DFT (LDA) predicts that Cr2SbBr2I (space group Pmm2) (remark: without LO-TO splitting) has an ω_max(Γ) of 270 cm-1.

CHGNet 0.3.0 (machine-learned potential) gives a sheet of WSeTe (-1% biaxial strain in its plane) (remark: without LO-TO splitting) an ω_max(Γ) of 230 cm-1.